DFT results

* Cd2GeO4 (space group No. 139): BEEF-vdW (remark: without LO-TO splitting) highest Γ-point phonon frequency 670 cm⁻¹
* CdK2Rb2P2 (space group No. 166): BEEF-vdW (remark: without LO-TO splitting) highest Γ-point phonon frequency 315 cm⁻¹
* CuNiWTi (space group No. 6): SevenNet-0 (machine-learned potential) (remark: doubtful: it relaxed to a cell whose proportions differ from the given one's by over 8%; without LO-TO splitting) highest Γ-point phonon frequency 266 cm⁻¹
* Ga2Al2NP3 (space group Cm): PBEsol (remark: without LO-TO splitting) highest Γ-point phonon frequency 573 cm⁻¹
* TaRuCo2 (space group P4/mmm), +1.2% uniaxial strain along [100]: r2SCAN (remark: without LO-TO splitting) highest Γ-point phonon frequency 242 cm⁻¹
* Bi2Te2ICl (space group No. 156): PET-MAD-S 1.6+D3(BJ) (machine-learned potential) (remark: without LO-TO splitting) highest Γ-point phonon frequency 191 cm⁻¹
* Sn2Zr (space group No. 141): PET-OMat-S (machine-learned potential) (remark: without LO-TO splitting) highest Γ-point phonon frequency 182 cm⁻¹
* Nb2Mg4Se9 (space group No. 176): MACE-MPA-0+D3(BJ) (machine-learned potential) (remark: without LO-TO splitting) highest Γ-point phonon frequency 314 cm⁻¹
* IrCo6Ni5 (space group Cmmm): PBEsol (remark: without LO-TO splitting) highest Γ-point phonon frequency 280 cm⁻¹
* NbCu3Se4 (space group No. 121): PET-OMat-S (machine-learned potential) (remark: without LO-TO splitting) highest Γ-point phonon frequency 281 cm⁻¹
* Cd3PbSe4 (space group Pm-3m): PBEsol (remark: without LO-TO splitting) highest Γ-point phonon frequency 151 cm⁻¹
* C3Br5AuClN (space group No. 11): PET-OMAD-S+D3(BJ) (machine-learned potential) (remark: without LO-TO splitting) highest Γ-point phonon frequency 2191 cm⁻¹
* C4H3Cl2NS (space group No. 14), at 6 GPa: r2SCAN+D3(BJ) (remark: without LO-TO splitting) highest Γ-point phonon frequency 3299 cm⁻¹
* C6H5N3OS (space group No. 4), at 2 GPa: rVV10 (remark: without LO-TO splitting) highest Γ-point phonon frequency 3132 cm⁻¹
* TcCsF6 (space group No. 166): PBEsol (remark: without LO-TO splitting) highest Γ-point phonon frequency 650 cm⁻¹
* Rh6Ti7 (space group No. 166): MACE-MPA-0 (machine-learned potential) (remark: without LO-TO splitting) highest Γ-point phonon frequency 312 cm⁻¹
* SrCa2Ga4O9 (space group R32): MACE-MPA-0+D3(BJ) (machine-learned potential) (remark: without LO-TO splitting) highest Γ-point phonon frequency 722 cm⁻¹
* PtCo (space group No. 62): MACE-MPA-0 (machine-learned potential) (remark: without LO-TO splitting) highest Γ-point phonon frequency 201 cm⁻¹
* Ag3Cs2FrSb2 (space group No. 166): PET-MAD-S 1.6 (machine-learned potential) (remark: without LO-TO splitting) highest Γ-point phonon frequency 191 cm⁻¹
* NiCoAu5Fe3 (space group No. 6): PET-OMat-S (machine-learned potential) (remark: without LO-TO splitting) highest Γ-point phonon frequency 206 cm⁻¹
* RuCe2LiO6 (space group No. 12): SevenNet-l3i5 (machine-learned potential) (remark: without LO-TO splitting) highest Γ-point phonon frequency 566 cm⁻¹
* SnMg2Te4 (space group No. 121): WC (remark: without LO-TO splitting) highest Γ-point phonon frequency 278 cm⁻¹
* Pb3GaPd2 (space group No. 42): PET-OMAD-S (machine-learned potential) (remark: without LO-TO splitting) highest Γ-point phonon frequency 155 cm⁻¹
* Zn2AuCuY4 (space group No. 25): MACE-MPA-0 (machine-learned potential) (remark: without LO-TO splitting) highest Γ-point phonon frequency 145 cm⁻¹